Simulation summary

An S atom (in F3S; bonded to 3 F, and to O of the surface) of reacted SF6 (split into F3S (on O) and 3 × F (on Mo)) on O(2×1)/Mo(110) with threefold-hollow adsorption at θ_O = 0.5 (areal coverage of 0.89 per square nanometer) was studied in RPBE ΔSCF on r²SCAN+rVV10 geometries (remark: not checked against measurements; other products may be lower), where its S 2p3/2 BE shift from S with 6 bonded F neighbors in SF<sub>6</sub> vapor (WF of the adsorbate-free surface added) equals -6.73 eV.
Within ωB97M(2)//PBE0-D3(BJ), the gas-phase reaction SnMe3(OCH2CF3) → SnMe3 + OCH2CF3 (remark: not checked against measurements) is found to have a bond dissociation energy at 298 K (as an enthalpy) of 372.8 kJ/mol.
Within DFT-LDA, the polar Pca2₁ phase of ZrO<sub>2</sub> with 6.25 cat.% Y and compensating vacancies on 1.56% of O sites ((001) film, 0% biaxial strain, Zr<sub>30</sub>Y<sub>2</sub>O<sub>63</sub> SQS cell, homogeneous polarization switching with polar and spacer layers interchanged) (remark: not checked against measurements) is found to have a polarization switching barrier of 31.1 meV per formula unit, an end-point energy difference of the switching path (final minus initial) at fixed dopant arrangement of 17.7 meV per formula unit and a ferroelectric polarization P<sub>s</sub> along c, half of the total reversal 2P_s of 49.9 μC/cm2.
The reaction Ru(chd)(CO)3 → Ru(chd)(CO)2* + CO* (Ru(chd)(CO)3 = tricarbonyl(1,3-cyclohexadiene)ruthenium) at a full inhibitor layer of butanal (bound by butanal → C4H7O* + ½ H2; 3.8 per nm²) on clean Ru(0001) (A = 1.57 nm² per cell) was studied in rev-vdW-DF2//r²SCAN+rVV10 (remark: not checked against measurements; an unconfirmed saddle), where its saddle-point energy relative to the isolated reactants equals 0.71 eV, its activation barrier from the adsorbed state equals 1.33 eV and its TS energy on the inhibited surface relative to that on the uninhibited surface, each at its best site equals 4.14 eV.
Within r²SCAN+rVV10, w-AlN:B with B at 2.08% of cation sites (fully relaxed, one Al<sub>47</sub>BN<sub>48</sub> SQS, uniform switching through the layered hexagonal (P6_3/mmc) structure) (remark: this method missed its lab check; real films switch at far lower fields) is found to have an intrinsic coercive field from the maximum slope of the switching path, forward of 32.6 MV/cm and an E<sub>c</sub>,int from the path's maximum slope, backward direction of 32.8 MV/cm.
Within ωB97M-V//ωB97X-D3(BJ), the reaction Si(O)H(OH)(g) + e⁻ → Si(O)H⁻(g) + OH(g) (remark: not checked against measurements) is found to have a 0 K thermochemical limit for the reaction of 3.39 eV.
GeI<sub>4</sub> adsorbed on hydroxylated α-cristobalite SiO<sub>2</sub>(101) with 4.9 single Si–OH groups per nm² (adsorbed as the whole molecule, 0.61 per square nanometre) was studied in RPBE-D3//r²SCAN+rVV10 (remark: the same calculation in r2SCAN+rVV10 missed its lab check), where its electronic adsorption energy ΔE<sub>ads</sub>, exothermic negative equals -0.61 eV.
A pair made of a C-on-O substitution and a C-on-Al substitution in α-Al<sub>2</sub>O<sub>3</sub> [No. 167] (charge +3, atom: C with 3 O at 1.38 to 1.52 Å and 1 C at 1.49 Å, part of the defect) was studied in HSE06 ΔSCF on r²SCAN geometries (remark: such values missed their lab check), where its C 1s core-level shift with respect to C_Al in the +1 charge state equals -0.98 eV.
Within LAK on r²SCAN geometries, P-4m2 Si<sub>3</sub>Ge doped with 1.5×10²¹ cm⁻³ In (12.5% of the Ge sites) (ordered alloy, neutral dopants in a periodic supercell, undoped r2SCAN lattice parameters, without SOC) (remark: the same calculation in HSE06 missed its lab check) is found to have a computed ΔE<sub>g</sub> (undoped host, same hole density, jellium background) of 0.030 eV, a m*<sub>h</sub>,opt of the undoped host at matched carrier density with jellium compensation of 0.391 m_0 and an unscreened plasma frequency ħω_p (undoped host, same hole density, compensating jellium) of 2.31 eV.
Fe [Im-3m] (in tension along [100], other stresses relaxed) was studied in DFT (PBEsol), where its interatomic distance for the most elongated Fe–Fe neighbor pair under 0% tensile strain equals 2.788 angstrom, its interatomic distance for the most elongated Fe–Fe neighbor pair under 1% tensile strain equals 2.816 angstrom, its interatomic distance for the most elongated Fe–Fe neighbor pair under 2.5% tensile strain equals 2.858 angstrom, its interatomic distance for the most elongated Fe–Fe neighbor pair under 5% tensile strain equals 2.927 angstrom, its interatomic distance for the most elongated Fe–Fe neighbor pair under 7.5% tensile strain equals 2.997 angstrom and its interatomic distance for the most elongated Fe–Fe neighbor pair under 10% tensile strain equals 3.067 angstrom.
Within optB88-vdW//rev-vdW-DF2, the C(CH<sub>3</sub>)(SiH)CHCHCHCH ring adsorbed on the silicon-terminated (210) face of HfSi (axes ordered b < c < a) (remark: the same calculation in rev-vdW-DF2 missed its lab check) is found to have an energy of formation from CH<sub>4</sub>(g), SiH<sub>4</sub>(g) and H<sub>2</sub>(g) of 5.24 eV.
Within r2SCAN meta-GGA, w-ZnO:Sr with Sr at 8.33% of cation sites (0 GPa, Zn<sub>44</sub>Sr<sub>4</sub>O<sub>48</sub> quasirandom supercell, single configuration) (remark: not checked against measurements) is found to have an a-axis lattice parameter of 3.297 angstrom and a c of 5.259 angstrom.
a C3≡Si• dangling bond near the SiO<sub>2</sub>/4H-SiC polar-face interfaces, model 2 (0.8 Å into the 4H-SiC from interface 1, the Si face, (0001), of 4H-SiC against SiO2, Fermi level at the VBM of 4H-SiC, against H2 molecules) was studied in r2SCAN meta-GGA (remark: one site in one model; not checked against measurements), where its formation energy of the charge state +1 defect from the hydrogen-passivated site equals 0.17 eV, its formation energy of the charge state 0 defect from the hydrogen-passivated site equals 1.44 eV and its formation energy of the charge state -1 defect from the hydrogen-passivated site equals 3.96 eV.
The reaction Hf(NMe2)4 → C8H23HfN4* + H* (by C-H scission; Hf(NMe2)4 = tetrakis(dimethylamido)hafnium) at a full inhibitor layer of ethanol (bound by EtOH → C2H5O* + ½ H2; 6.7 per nm²), less one molecule per cell, on clean W(110) (lateral cell area 1.48 nm², under 10 Pa of gas) was studied in transition-state theory on rev-vdW-DF2//r²SCAN+rVV10 (remark: not checked against measurements; the reference layer relaxed to a lower form; with estimated vibrations), where its log10(k<sub>rev</sub>/s⁻¹) at 250 °C equals 12.2 and its log10 of the reaction probability at 250 °C equals -18.4.
HF<sub>2</sub>⁻-induced splitting of Ge(SiH<sub>3</sub>)<sub>3</sub>-SiH<sub>3</sub> (SiGe model cluster) at its Ge–Si bond under aqueous conditions (direct mechanism with no adduct intermediate, 3 additional explicit waters, etchant concentration 1 mol/L) was studied in ωB97M-V/SMD//B3LYP-D4 (remark: this method missed its lab check; ωB97M-V's barriers for Ge and SiGe are far above those from measured etch rates), where its gas-phase ΔE<sub>el</sub> part of the activation Gibbs energy at 25 °C equals 73.9 kJ/mol, its implicit solvation contribution to the free energy barrier at 25 °C equals 52.5 kJ/mol, its zero-point vibrational energy (ZPVE) contribution to the Gibbs energy of activation at 25 °C equals -3.2 kJ/mol, its thermal enthalpy component of the free energy barrier at 25 °C equals 2.0 kJ/mol and its −TΔ‡S (25 °C) equals 52.4 kJ/mol.
Cl in place of Ni at the Σ = 9 (221) symmetric tilt grain boundary (tilt axis [1-10]) in CsCl-type NiAl (solute swapped for a Ni atom 2.0 Å from the plane of the boundary, one per 0.74 nm² of boundary area) was studied in r2SCAN meta-GGA (remark: not checked against measurements), where its segregation energy relative to a substitutional site in bulk NiAl (negative = favorable segregation) equals -0.68 eV.
Within HSE06 hybrid DFT, Ge on N's site in wurtzite AlN [P63mc] (charge +1, spin 1, about Cs symmetry, nucleus: N with 4 Al at 1.87 to 1.91 Å, 3.14 Å from the atom with the most spin, mean of 2 alike) is found to have a l = 1 component of the spin population in the atom's PAW sphere of 0.052 electrons.
Within r²SCAN+rVV10, the reaction Zr-O + H2O → Zr-OH + H-O of one molecule with one Zr-O bond in ZrO<sub>2</sub> in the amorphous state (mean value for 3 representative bonds) (remark: this method missed its lab check on reaction energies; a learned potential made the glass; the search is unsure in glasses with a metal; at some sites the attacked bond doesn't fully break) is found to have an energy of reaction from the separated gas molecule and glass, negative when energetically favored of 0.13 eV.
Within ωB97M-V//ωB97X-D3(BJ), gaseous TiH3 (name: titanium trihydride) is found to have a contribution of titanium 3d atomic orbitals to the molecular orbital that loses an electron on vertical ionization of 71 %, a contribution of titanium 4s atomic orbitals to the molecular orbital that loses an electron on vertical ionization of 17 %, a contribution of hydrogen 1s atomic orbitals to the molecular orbital that loses an electron on vertical ionization of 6 %, a fraction of the vertically ionized orbital outside the occupied free-atom shells of 5 % and a root-mean-square (RMS) radius of the orbital from which the electron is removed in vertical ionization of 1.2 angstrom.
the gas-phase reaction HfCp2Cl2 + Si(NH2)4 → Hf(NHSi(NH2)3)CpCl2 + CpH (second reactant: a molecular model of an amino group; surface modeled: silicon nitride) was studied in PW6B95-D3(BJ)//ωB97X-D3(BJ) (remark: not checked against measurements; the new group bends back onto the metal, which a surface may not allow), where its ΔH<sub>r</sub>(T = 298 K) equals 14.5 kJ/mol.
An O atom (bonded to 2 In, 1 Ga and 1 Zn; 3.10 Å from the defect) at an O vacancy (charge +2; the missing O was bonded to 1 In, 1 Ga and 1 Zn; nearest metals Zn at 2.4 Å, In at 2.5 Å, Ga at 2.7 Å, Zn at 3.0 Å and In at 3.2 Å) in amorphous InGaZnO4 of low density (5.53 g/cm³) was studied in r2SCAN meta-GGA (remark: such values missed their lab check; a learned potential made the glass), where its C_Q (e²qQ/h) of ¹⁷O equals -2.89 MHz and its η (EFG) equals 0.73.
Within PBE0-D3(BJ)/SMD//B3LYP-D4, the oxidative reaction of H<sub>2</sub>O<sub>2</sub> with the Si–H bond of Si(GeH<sub>3</sub>)(OH)<sub>2</sub>–H (a molecular model of SiGe) in aqueous medium (3 additional explicit water molecules, 1 M etchant, stepwise oxidation) (remark: this method missed its lab check; the change with temperature is unreliable) is found to have a log10 of the pseudo-first-order Eyring rate constant per bond in s⁻¹ at 80 °C and 1 mol/L etchant of -3.9.
the aqueous hydrolysis of the Si-N bond of Si(OSiH<sub>3</sub>)<sub>2</sub>(NH<sub>2</sub>)-NHSiH<sub>3</sub> (SiON cluster model) assisted by H<sub>3</sub>PO<sub>4</sub> (1 M etchant, 3 more waters treated explicitly, associative channel) was studied in PBE0-D3(BJ)/SMD//B3LYP-D4 (remark: this method missed its lab check), where its Gibbs free energy of the product complex relative to the separated reactants at 25 °C equals -29.4 kJ/mol.
Within HSE06 ΔSCF on r²SCAN geometries, Li in an interstitial position in baddeleyite-type HfO<sub>2</sub> (charge +1, atom: O with 1 Li at 1.81 Å and 3 Hf at 2.11 to 2.16 Å, 1.8 Å from the defect) (remark: such values missed their lab check) is found to have a ΔE<sub>B</sub>(O 1s) relative to the same site in the perfect lattice of 0.47 eV and an O 1s BE shift referenced to the mean over O sites in the pristine host of 0.21 eV.